We ran TASK on a copper-for-beryllium substitution in SrBeF4 (P2_1/c) (1 in 8) and found that its cell spin magnetic moment is 0.996 μ_B and its largest local spin magnetic moment μ_spin is 0.772 μ_B.
When a silicon-for-phosphorus substitution in lacroixite (NaAlPO4F) (1 in 4) is calculated with MS1, the cell spin magnetic moment is 1 μ_B and the largest local spin magnetic moment μ_spin is 0.354 μ_B.
We ran r²SCAN on a chlorine-for-ruthenium substitution in RuAl2 (Fddd) (1 in 8) (remark: doubtful: the moment doesn't fit the electron count, so bands are partly filled on this k-mesh) and found that its cell spin magnetic moment is 0.710 μ_B and its largest local spin magnetic moment μ_spin is 0.094 μ_B.
When a silver-for-cadmium substitution in CdIn2O4 (I4_1/amd) (1 in 4) is calculated with LDA, the cell spin magnetic moment is 0.999 μ_B and the largest local spin magnetic moment μ_spin is 0.353 μ_B.
When a tin-for-molybdenum substitution in 2H-MoSe2 (P6_3/mmc) (1 in 8) is calculated with DD-r2SCANH, the cell spin magnetic moment is 2 μ_B and the largest local spin magnetic moment μ_spin is 0.414 μ_B.
When a neutral Al-on-P antisite in Ga3Al3N4P2 (P-4m2) (48-atom cell) is calculated with r2SCAN+D4 (remark: doubtful: the moment doesn't fit the electron count, so bands are partly filled on this k-mesh), the cell spin magnetic moment is 0.667 μ_B and the largest local spin magnetic moment μ_spin is 0.118 μ_B.
We ran r2SCAN+rVV10 on Fe substituting for Cu in stannite Cu2CdSnS4 (I-42m) (1 in 8) and found that its cell spin magnetic moment is 3.074 μ_B and its largest local spin magnetic moment μ_spin is 2.866 μ_B.
We ran PBEsol+SOC on a vanadium-for-tin substitution in SnSiO4 (Cmmm) (1 in 4) and found that its cell spin magnetic moment is 1 μ_B, its largest local spin magnetic moment μ_spin is 0.970 μ_B and its magnitude of the largest atomic orbital magnetic moment is 0.046 μ_B.
We ran vdW-DF2 on In substituting for Sn in ZnSnF6 (R-3) (1 in 4) and found that its cell spin magnetic moment is 1 μ_B and its largest local spin magnetic moment μ_spin is 0.096 μ_B.
We ran GGA-PBEsol on Cu substituting for Ni in wolframite-type NiMoO4 (P2/c) (1 in 4) (remark: not the ground state) and found that its cell spin magnetic moment is 5 μ_B and its largest local spin magnetic moment μ_spin is 1.373 μ_B.
We ran HSE06 on a tungsten-for-uranium substitution in La2O3-type U2N3 (1 in 12) and found that its cell spin magnetic moment is 18 μ_B and its largest local spin magnetic moment μ_spin is 1.565 μ_B.
When a titanium-for-barium substitution in cubic BaSnO3 (Pm-3m) (1 in 7) is calculated with GGA-PBEsol (remark: doubtful: the moment doesn't fit the electron count, so bands are partly filled on this k-mesh), the cell spin magnetic moment is 1.037 μ_B and the largest local spin magnetic moment μ_spin is 0.664 μ_B.